Simulation summary

crystal & system & method & remark & unsigned energy difference of the defect between the two domains [eV] \\
\hline
Gd in place of Hf paired with a vacancy of O at the 180° domain wall on (100) in polar orthorhombic (Pca21) HfO2 & with the tetragonal pattern reversed and the polar layers in register, charge +1, defect at (0, 0, 0) and (0.25, -0.25, 0.25) of the non-polar parent's cell, 3-fold O site, one defect per 51 Å² of wall & r2SCAN on r2SCAN+rVV10 geometries & not checked against measurements; uncorrected for its images' field, which can attract the wall & 0.014 \\